crystal; space group; method; density [g/cc]; mean distance to the closest neighbouring atom [angstrom]; lattice constant a [angstrom]; lattice parameter c [angstrom]; mean V-site bond distance (CN = 6) [angstrom]
trigonal VPtS4; P-3m1; r2SCAN+rVV10; 5.610; 2.383; 3.434; 10.85; 2.399